1. Ni2AgCu5 (C2/m), +3% uniaxial strain along [001], other dimensions held: HSE06 net moment 0.19 μB per atom
2. CoAgAl<sub>5</sub> (R3m): PBEsol (remark: doubtful: two programs disagree under PBEsol) net moment 0.07 μB per atom
3. Pd<sub>2</sub>CoSn (F-43m): HISS net moment 0.47 μB per atom
4. Sr<sub>2</sub>CrTaO<sub>6</sub> (P4/mbm): PBEsol+U (remark: not the ground state) net moment 0.30 μB per atom
5. RuPt6Ni (P4/mmm): r2SCAN net moment 0.62 μB per atom
6. HfV<sub>2</sub>In (P4/mmm), on the lattice of HfZr2In: r2SCAN+SOC net moment 1.21 μB per atom
7. CrAsS<sub>4</sub> (C2/m), started as C2: CAM-B3LYP net moment 0.50 μB per atom
8. TiRu<sub>6</sub>Ge<sub>6</sub> (P6/mmm), on the lattice of TiCo6Ge6: PBEsol net moment 0.07 μB per atom
9. Fe<sub>4</sub>Co<sub>8</sub>Al<sub>3</sub>Si (Pm-3m): r2SCAN net moment 1.31 μB per atom
10. FeCo<sub>2</sub>Ga<sub>3</sub> (P4/mmm): LDA net moment 0.00 μB per atom
11. Co<sub>2</sub>IrNi (P4/mmm): LDA net moment 0.92 μB per atom
12. In<sub>2</sub>PbMnCl<sub>6</sub> (R-3): TASK net moment 0.50 μB per atom
13. TiCoNiAl (F-43m): PBEsol+SOC (remark: doubtful) net moment 0.18 μB per atom
14. CdCrRh4Ga2 (P4/mmm): LDA net moment 0.00 μB per atom
15. Co<sub>2</sub>PdPtNi<sub>5</sub> (P-1), P-1 order with 100% unlike pairs: r2SCAN net moment 0.94 μB per atom
16. Sc3Mn2IrSnGe2 (Amm2): PBEsol net moment 0.59 μB per atom